DFT results

compound & space group & case & theory & result \\
\hline
AcN₄PZn₂ & I-42m, No. 121 & +2.25% equibiaxial strain in (100) & PBEsol & energy relative to the unstrained structure 8.386 meV per atom; mean in-plane stress σ_∥ (positive = tensile) 4.656 GPa \\
CuMg₂Si₂ & P4/mbm, No. 127 & - & LDA & D(E) averaged from about 0.2 eV below to about 0.2 eV above E_F 0.384 states/eV per atom \\
CNTaTi & R-3m, No. 166 & - & PET-OMAD-S (machine-learned potential) & VRH shear modulus G 164.8 GPa; VRH-averaged elastic modulus E 412.0 GPa; elastic tensor component C11 480.2 GPa; elastic tensor component C12 155.6 GPa; elastic tensor component C13 187.1 GPa; elastic tensor component C33 451.4 GPa \\
Hg3S2Se & R3m & - & PBEsol & B_0 57 GPa \\